{"formula": "Ru(0001) surface with a 1/4 ML p(2×2) oxygen adlayer in hcp hollow sites", "case": "surface Ru atom (bonded to O and 9 Ru, and to Cl of the adsorbate; 1.1 Å below the adsorbate-free surface's top heavy atom; one of 4 alike) beside reacted GeCl4 (split into Cl2Ge (on O and Ru) and 2 × Cl (on Ru)), adsorption density 0.99 nm⁻²", "xc": "r2SCAN on r2SCAN+rVV10 geometries", "remark": "other products may be lower", "Bader charge of Ru (ground state) [e]": 0.34, "Bader charge of Ru (with the core hole, counting its charge) [e]": 0.02, "range of the initial-state Ru 3d5/2 shifts over the like atoms (highest less lowest) [eV]": 0.10}